First-principles data

Q: What does harmonic transition-state theory on RPBE//rev-vdW-DF2 give for aluminum–ligand bond scission Al(N(CH3)2)Cl2* → AlCl2* + N(CH3)2* on Al/Co-terminated CoAl(110)?
A: The log10(k1/s⁻¹), forward step, T = 200 °C is 6.2, the log10(k1/s⁻¹), forward step, T = 300 °C is 7.3, the log10(k1/s⁻¹), forward step, T = 400 °C is 8.1, the lg(k_rev/s⁻¹) at 300 °C, site-normalised, unit coverages is 9.0 and the log10 γ at 300 °C, γ = reaction probability per gas-surface collision is -3.2.